Computed values

| compound | space group | case | functional | energy to create a vacancy of the most electronegative constituent (RPA-corrected) [eV] |
|---|---|---|---|---|
| cubic LiMgAg6 | Fm-3m | neutral Ag monovacancy | r2SCAN with the RPA's correction | 1.03 |
| calcite-type aluminum orthoborate | R-3c | neutral O monovacancy | r2SCAN with the RPA's correction | 7.23 |